Simulation summary

BaPtBi$_{3}$ (Pmn2$_{1}$), (010) slab, slab thickness = 13.1 Å; r²SCAN; work function 3.2 eV
Ru4Ni3, (100) film, about 8 Å thick ({221} on the underlying cubic axes), with Fe for the outermost Ru; GGA-PBEsol; work function 4.5 eV